First-principles data

[DFT-PBEsol] Bi2InGaO6 [R3]: directionally averaged hole effective mass (harmonic mean) = 1.289 m_e
[DFT (r2SCAN)] ordered In0.8Al0.2As [R3m, no. 160]: directionally averaged hole effective mass (harmonic mean) = 0.080 m_e
[GLLB-SC] ZnSiN2 [R-3m]: directionally averaged hole effective mass (harmonic mean) = 0.670 m_e
[DFT-PBEsol] AgCd2AlS4 [Pmn2_1, no. 31]: directionally averaged hole effective mass (harmonic mean) = 0.544 m_e
[DFT-PBEsol] ordered CsPbCl1.5Br1.5 [Pmmm, no. 47], [010] axis strained by +2.4%, remaining dimensions unchanged: directionally averaged hole effective mass (harmonic mean) = 0.163 m_e, strain energy Es = 3.011 meV/atom, uniaxial stress (+ tensile, − compressive) = 1.122 GPa
[DFT-PBE] W2MoO9 [Cmmm, no. 65], +1.6% equibiaxial strain in (100), other strain components zero (remark: doubtful: the gap is so narrow that the bands may be inverted): directionally averaged hole effective mass (harmonic mean) = 1.958 m_e
[DFT (LDA)] ScCl3, sheet (remark: doubtful): directionally averaged hole effective mass (harmonic mean) = 0.741 m_e
[DFT (r2SCAN)] YAgSe2 [P212121]: directionally averaged hole effective mass (harmonic mean) = 0.562 m_e
[PBE+D4] AlPO4 [P6_3mc, no. 186], (0001) in-plane biaxial strain of -1.2%: directionally averaged hole effective mass (harmonic mean) = 1.620 m_e, strain energy Es = 3.216 meV/atom, average in-plane normal stress (+ tensile, − compressive) = -2.422 GPa
[BLYP+D3(BJ)] ordered In0.5AlGa0.5O3 [R3, no. 146] (remark: doubtful): directionally averaged hole effective mass (harmonic mean) = 1.747 m_e
[DFT (LDA)] ScBAlN3 [P3m1, no. 156] (remark: doubtful: the gap is so narrow that the bands may be inverted): directionally averaged hole effective mass (harmonic mean) = 0.474 m_e
[DFT-PBEsol] Cu2ZnTiSe4 [I-42m, no. 121]: directionally averaged hole effective mass (harmonic mean) = 1.722 m_e
[DFT-PBE] Li3AsO4 [Pmn21], +1.5% biaxial strain in the (001) plane, other dimensions held: directionally averaged hole effective mass (harmonic mean) = 3.073 m_e, strain energy Es = 1.904 meV/atom, average in-plane normal stress (+ tensile, − compressive) = 2.250 GPa
[DFT-PBEsol] LiHTa2O6 [R3, no. 146]: directionally averaged hole effective mass (harmonic mean) = 1.774 m_e
[DFT-PBEsol] LaAlO3 [Imma, no. 74], under 4 GPa pressure (remark: doubtful): directionally averaged hole effective mass (harmonic mean) = 1.528 m_e
[LAK] ordered Ga0.6Al0.4P [I-4m2, no. 119], lattice fixed to that of Ga3Al2As5: directionally averaged hole effective mass (harmonic mean) = 0.268 m_e
[DFT (r2SCAN)] GaAlS3 [Cc, no. 9]: directionally averaged hole effective mass (harmonic mean) = 1.422 m_e
[DFT-PBEsol] Pb3ZrTi2O9 [Pm, no. 6], strained +3% in shear between [100] and [010] (remark: doubtful): directionally averaged hole effective mass (harmonic mean) = 0.517 m_e
[LDA (VWN)] K2Te [Fm-3m, no. 225] (remark: doubtful): directionally averaged hole effective mass (harmonic mean) = 2.343 m_e
[GFN1-xTB (tight binding)] ordered W0.25Mo0.75SSe [P3m1, no. 156], (0001) in-plane biaxial strain of +2% (remark: doubtful: it relaxed to a cell whose proportions differ from the given one's by over 8%): directionally averaged hole effective mass (harmonic mean) = 1.183 m_e, strain energy Es = 8.087 meV/atom, average in-plane normal stress (+ tensile, − compressive) = 3.395 GPa
[DFT-PBEsol] Cd5ZnS5Se [P3m1, no. 156]: directionally averaged hole effective mass (harmonic mean) = 0.359 m_e
[DFT (r2SCAN)] NaCuS [P4/nmm, no. 129], +3% equibiaxial strain in (001), other strain components zero: directionally averaged hole effective mass (harmonic mean) = 0.515 m_e, strain energy Es = 10.73 meV/atom, average in-plane normal stress (+ tensile, − compressive) = 3.307 GPa
[DFT-PBEsol] InScZnO4 [R3m, no. 160], under uniaxial strain of +1% in the [11-20] direction: directionally averaged hole effective mass (harmonic mean) = 1.845 m_e
[RPBE] HgC2Se2 [Pc, no. 7]: directionally averaged hole effective mass (harmonic mean) = 1.057 m_e